Simulation summary

| Formula | Space group | System | Functional | Lattice constant a [Å] | Lattice constant b [Å] | Lattice constant c [Å] | Mean distance from the doped site to its 4 nearest neighbours [Å] | Change in volume per atom [%] |
|---|---|---|---|---|---|---|---|---|
| Li2CrO4 | Cmcm | V substituting for Cr, 12.5% V | DFT-r2SCAN | 5.683 | 8.453 | 6.242 | 1.707 | 0.503 |